| crystal | method | min ω_opt(Γ) over both magnetic orders [cm⁻¹] | spin-phonon frequency shift Δω at Γ [cm⁻¹] |
|---|---|---|---|
| ilmenite-type NiMnO3 | r2SCAN+U | 196 | 26 |